YRh₂Sn in #139 by vdW-DF2 -> enthalpy of formation -0.72 eV atom⁻¹
Ti₂Pt₂InBi in #122 by AM05 -> enthalpy of formation -0.59 eV atom⁻¹
SrCu₂SiTe₄ in #23 by PET-OMat-S (machine-learned potential) -> enthalpy of formation -0.43 eV atom⁻¹
Cd₅Sn₃Se₈ in #166 by DFT (PBEsol) -> enthalpy of formation -0.47 eV atom⁻¹
ZrTi₂Ru in #99 by r2SCAN+SOC -> enthalpy of formation -0.33 eV atom⁻¹
HgSc₄As₄S in #160 by DFT (PBEsol) -> enthalpy of formation -0.73 eV atom⁻¹
ordered Hf₀.₅Zr₀.₅Se₁.₅Te₀.₅ in #156 by MS0 (remark: doubtful: it includes the strain energy of another functional's geometry) -> enthalpy of formation -1.26 eV atom⁻¹
ordered CsK₀.₅Rb₀.₅PtC₂ in #8 by DFT (PBEsol) -> enthalpy of formation -0.03 eV atom⁻¹
HfTi₂In₃ in #164 by HSE06 hybrid DFT (remark: doubtful: it includes the strain energy of another functional's geometry) -> enthalpy of formation -0.04 eV atom⁻¹
BaRu₂O₆ in #162 by SevenNet-l3i5 (machine-learned potential) -> enthalpy of formation -1.44 eV atom⁻¹
stannite-type AZTS by SevenNet-0+D3(BJ) (machine-learned potential) -> enthalpy of formation -0.44 eV atom⁻¹
SrLi2SiSSe3 in Cm by MACE-MPA-0 (machine-learned potential) -> enthalpy of formation -1.25 eV atom⁻¹
MoAlN2 in I41/amd by PET-OMat-S (machine-learned potential) -> enthalpy of formation -0.62 eV atom⁻¹
HfNb₂Au in #123 by HSE06 hybrid DFT -> enthalpy of formation -0.01 eV atom⁻¹
Cd₃Se₂Te in #44 by rSCAN (remark: doubtful: it includes the strain energy of another functional's geometry) -> enthalpy of formation -0.68 eV atom⁻¹
Cs₃TlF₄ in #160 by TM -> enthalpy of formation -2.50 eV atom⁻¹
Rb2SrSnTe4 in I-42m by HSE06 hybrid DFT -> enthalpy of formation -1.06 eV atom⁻¹
Mg₂Cd₂Zn₂TeSe₅ in #6 by DFT-LDA (remark: doubtful: it includes the strain energy of another functional's geometry) -> enthalpy of formation -0.69 eV atom⁻¹
K₂RuZnC₆N₆ in #225 by rSCAN (remark: doubtful: it includes the strain energy of another functional's geometry) -> enthalpy of formation -0.22 eV atom⁻¹
NbAgCo₄ in #216 by HSE06 hybrid DFT (remark: doubtful) -> enthalpy of formation 0.00 eV atom⁻¹
MnCN2 in P-6m2 by PET-OMat-S (machine-learned potential) -> enthalpy of formation -0.10 eV atom⁻¹
Cs₂SICl₃Br₂ in #42 by r2SCAN+SOC (remark: doubtful: it includes the strain energy of another functional's geometry) -> enthalpy of formation -1.11 eV atom⁻¹
GaAl₃As₂BiSb in #8 by PBEsol+D3(BJ) -> enthalpy of formation -0.08 eV atom⁻¹
FeCo₂Ni₅ in #10 by optB88-vdW (remark: doubtful: it includes the strain energy of another functional's geometry) -> enthalpy of formation -0.01 eV atom⁻¹